DFT results

At the PBEsol on r2SCAN geometries level, the intrinsic I1 fault on the (0001) plane in boron nitride [P63mc] shows a step in an electron's potential energy across the fault (going towards the cation face) of -0.046 eV.
At the LDA on r2SCAN geometries level, the four-layer hexagonal inclusion on (111) in gallium(III) antimonide [F-43m] (both interfaces combined) shows a step in an electron's potential energy across the fault (going towards the cation face) of -0.041 eV.
At the LDA on r2SCAN geometries level, the (111) coherent twin boundary in zinc(II) sulfide [F-43m] (rotation twin, +2% biaxial in-plane strain (tension positive)) shows a step in an electron's potential energy across the fault (going towards the cation face) of 0.016 eV.
According to LDA on r2SCAN geometries, the SSSF (3,1) on (0001) in carborundum [P63mc] (4H polytype, Zhdanov notation read towards the Si face, 3% tensile strain normal to the plane, work against the constant normal stress included) has a step in an electron's potential energy across the fault (going towards the cation face) of -0.002 eV.
At the PBEsol on r2SCAN geometries level, the (111) extrinsic stacking fault in gallium monoarsenide [F-43m] shows a step in an electron's potential energy across the fault (going towards the cation face) of -0.003 eV.
At the HSE06 on r2SCAN geometries level, the intrinsic I1 fault on the (0001) plane in gallium mononitride [P63mc] (in-plane biaxial strain of +2% (positive = tensile)) shows a step in an electron's potential energy across the fault (going towards the cation face) of -0.132 eV.
According to LDA on r2SCAN geometries, the coherent twin boundary on (111) in CdTe [F-43m] (a rotation twin, under 2% tensile biaxial strain in the plane) has a step in an electron's potential energy across the fault (going towards the cation face) of 0.010 eV.
According to HSE06 on r2SCAN geometries, the (111) coherent twin boundary in gallium monophosphide [F-43m] (twinned by rotation, not reflection, both in-plane axes shortened by 2%) has a step in an electron's potential energy across the fault (going towards the cation face) of -0.006 eV.
According to HSE06 on r2SCAN geometries, the (111) coherent twin boundary in zinc telluride [F-43m] (rotational twin) has a step in an electron's potential energy across the fault (going towards the cation face) of -0.007 eV.
At the PBEsol on r2SCAN geometries level, the inclusion of four cubically stacked layers on (0001) in InP [P63mc] (both faces together) shows a step in an electron's potential energy across the fault (going towards the cation face) of -0.041 eV.
At the HSE06 on r2SCAN geometries level, the 3-layer microtwin on (111) in aluminium nitride [F-43m] (both interfaces combined) shows a step in an electron's potential energy across the fault (going towards the cation face) of 0.496 eV.
According to LDA on r2SCAN geometries, the (111) coherent twin boundary in indium monoantimonide [F-43m] (twinned by rotation, not reflection, both in-plane axes shortened by 2%) has a step in an electron's potential energy across the fault (going towards the cation face) of -0.009 eV.